Calculated properties

| formula | space group | functional | result | measured |
|---|---|---|---|---|
| PbSiF6 | R-3m | r2SCAN meta-GGA | D<sub>calc</sub> 6.01 g/cm³; energy relative to competing phases -54 meV per atom; cohesive energy 4.75 eV/atom | - |
| Na<sub>2</sub>HgHfF<sub>8</sub> | I-4 | r2SCAN meta-GGA | D<sub>calc</sub> 6.00 g/cm³; energy relative to competing phases 24 meV per atom; cohesive energy 4.46 eV/atom | - |
| SnP<sub>2</sub>F<sub>2</sub> | Pm | optB86b-vdW | D<sub>calc</sub> 3.89 g/cm³; energy relative to competing phases 92 meV per atom | - |
| Co<sub>4</sub>Sb<sub>2</sub>O<sub>7</sub> | R3m | r²SCAN+U | D<sub>calc</sub> 5.03 g/cm³ | - |
| YPdSi | P-6m2 | r2SCAN meta-GGA | D<sub>calc</sub> 6.39 g/cm³; energy relative to competing phases 46 meV per atom; cohesive energy 5.30 eV/atom; electronic DOS g(E<sub>F</sub>) 0.48 per eV per atom | - |
| Li<sub>4</sub>AgFeCl<sub>8</sub> | C2/m | r²SCAN+U | D<sub>calc</sub> 2.89 g/cm³; energy relative to competing phases 48 meV per atom | - |
| ScIrSi2 | Pnma | DFT (PBE) | D<sub>calc</sub> 7.89 g/cm³; energy relative to competing phases 0 meV per atom; cohesive energy 6.03 eV/atom; electronic DOS g(E<sub>F</sub>) 0.16 per eV per atom | - |
| (As<sub>4</sub>S<sub>4</sub>)<sub>2</sub>(SCl<sub>2</sub>) | P1 | r²SCAN+rVV10 | D<sub>calc</sub> 3.15 g/cm³; energy relative to competing phases 122 meV per atom; cohesive energy 3.03 eV/atom | - |
| Y2Co3Al | R-3m | r2SCAN meta-GGA | D<sub>calc</sub> 6.28 g/cm³; energy relative to competing phases 48 meV per atom; cohesive energy 4.55 eV/atom; electronic DOS g(E<sub>F</sub>) 0.67 per eV per atom | - |
| TlYF<sub>6</sub> | Amm2 | optB86b-vdW | D<sub>calc</sub> 6.99 g/cm³ | - |
| CaB<sub>2</sub>C<sub>6</sub> | Cmmm | r2SCAN meta-GGA | D<sub>calc</sub> 2.15 g/cm³; energy relative to competing phases 16 meV per atom; cohesive energy 6.91 eV/atom; electronic DOS g(E<sub>F</sub>) 0.005 per eV per atom | - |
| LaNiMn2O6 | Immm | r2SCAN meta-GGA | D<sub>calc</sub> 6.31 g/cm³; energy relative to competing phases 113 meV per atom; cohesive energy 5.48 eV/atom; electronic DOS g(E<sub>F</sub>) 0.11 per eV per atom | - |
| P<sub>2</sub>O<sub>2</sub>I<sub>5</sub>Cl | P1 | optB86b-vdW | D<sub>calc</sub> 3.70 g/cm³ | - |
| CdS<sub>2</sub> | Pnnm | r2SCAN meta-GGA | D<sub>calc</sub> 4.48 g/cm³; cohesive energy 2.78 eV/atom | - |
| Cs2FeO(PO4) | Pmn21 | r²SCAN+U | D<sub>calc</sub> 3.86 g/cm³; energy relative to competing phases 2 meV per atom | - |
| CrZrS<sub>2</sub> | P-3m1 | r2SCAN meta-GGA | D<sub>calc</sub> 5.03 g/cm³; cohesive energy 5.09 eV/atom; electronic DOS g(E<sub>F</sub>) 0.256 per eV per atom | - |
| spinel CuCr<sub>2</sub>S<sub>4</sub> | - | r2SCAN meta-GGA | D<sub>calc</sub> 4.13 g/cm³; energy relative to competing phases -61 meV per atom; cohesive energy 4.13 eV/atom; electronic DOS g(E<sub>F</sub>) 0.28 per eV per atom | - |
| B32O27S14 | P1 | r²SCAN+rVV10 | D<sub>calc</sub> 2.44 g/cm³; energy relative to competing phases 61 meV per atom; cohesive energy 6.12 eV/atom | - |
| Li<sub>3</sub>Fe<sub>2</sub>O<sub>5</sub> | C2 | r²SCAN+U | D<sub>calc</sub> 4.04 g/cm³; energy relative to competing phases 22 meV per atom | - |
| Mn<sub>3</sub>FeSb<sub>4</sub> | P-3m1 | r2SCAN meta-GGA | D<sub>calc</sub> 6.97 g/cm³; energy relative to competing phases 41 meV per atom; cohesive energy 3.20 eV/atom; electronic DOS g(E<sub>F</sub>) 0.67 per eV per atom | - |
| La3Au3Sb4 | I-43d | DFT (PBE) | D<sub>calc</sub> 9.25 g/cm³; energy relative to competing phases -61 meV per atom; cohesive energy 4.22 eV/atom | - |
| FeRu | Pm-3m | r2SCAN meta-GGA | D<sub>calc</sub> 10.04 g/cm³; cohesive energy 5.43 eV/atom; electronic DOS g(E<sub>F</sub>) 0.715 per eV per atom | - |
| PbBr<sub>2</sub> | Fm-3m | r²SCAN+rVV10 | D<sub>calc</sub> 6.23 g/cm³; cohesive energy 3.03 eV/atom | PbBr2 (Pnma): density = 6.66 g/cm³, cohesive energy = 2.4 eV per atom |
| Li<sub>2</sub>MgSnS<sub>4</sub> | P4<sub>1</sub>22 | r2SCAN meta-GGA | D<sub>calc</sub> 3.28 g/cm³; energy relative to competing phases 18 meV per atom; cohesive energy 3.70 eV/atom | - |